DFT results

Calculations on SrSnCO in P3m1 with rev-vdW-DF2 yield a calculated electronic band gap of 0.25 eV.
In experiments on MnS2 (Pa-3), the ordered moment is 5 μB (for Mn, 4.2 K). With rev-vdW-DF2, we obtain for MnS2 (manganese disulphide) in Pnnm (remark: not the ground state) a largest atomic spin magnetic moment of 0.974 μ_B and an energy relative to the pyrite phase of -82.60 meV atom⁻¹.
Calculations on CoPtNi2Si4 in Pm with GFN1-xTB (tight binding) (remark: doubtful: it relaxed to a cell whose proportions differ from the given one's by over 8%) yield a bulk elastic modulus of 124 GPa.
With GGA-PBE, we obtain for KScO2 in R-3m (-1.6% biaxial strain in the (0001) plane) a wavenumber of the lowest-lying optical phonon at the Brillouin zone centre (negative if imaginary) of 122.2 cm⁻¹.